Calculated properties

r²SCAN gives a germanium dangling bond back-bonded to three O atoms with an F atom added, near the interface of GeO2 on germanium(110) (2.0 Å into the a-GeO2 from interface 2) (remark: one site in one model; the site was built around H, so may be tight; a lower structure may be missing; not checked against measurements) an energy released on binding a free F atom, with the defect in charge state 0 both before and after of 5.12 eV, a fluorine binding energy referenced to the free atom for a Fermi level at the germanium valence band edge (positive when bound) of 5.12 eV, an energy required to remove F as a free atom with E_F at the center of the Ge bandgap of 5.12 eV and a binding energy relative to an isolated F atom with the Fermi level at the Ge conduction band minimum (positive = bound) of 5.12 eV. HSE06 predicts that the oxygen vacancy with an added fluorine atom near the interface of amorphous Al2O3 deposited on β-Ga2O3(-201) (3.1 Å into the a-Al2O3 from interface 1) (remark: one site in one model; not checked against measurements) has an energy released on binding a free F atom, with the defect in charge state +1 both before and after of 7.30 eV. HISS gives a •N≡Si2Ga dangling bond with an added F, near the interface of Si3N4 on polar-face GaN (1.1 Å deep in a-Si3N4 on Ga-face GaN (0001), interface 1) (remark: one site in one model; the site was built around H, so may be tight; a lower structure may be missing; a nearby site is lower; a lower state of another sort isn't counted; the defect moves or rebonds away from this site; not checked against measurements) an energy released on binding a free F atom, with the defect in charge state 0 both before and after of 1.18 eV. HISS gives substitutional N on the O site plus added F near the a-SiO2/a-InGaZnO4 heterointerface (interface model 2) (3.5 Å into the a-InGaZnO4 from interface 1) (remark: one site in one model; includes a wider rearrangement of the stack; an unsure charge correction; not checked against measurements) an energy released on binding a free F atom, with the defect in charge state +5 both before and after of 1.17 eV, an energy released on binding a free F atom, with the defect in charge state +4 both before and after of 4.22 eV, an energy released on binding a free F atom, with the defect in charge state +3 both before and after of 4.20 eV and an energy released on binding a free F atom, with the Fermi level at mid-gap of amorphous InGaZnO4 of 2.78 eV.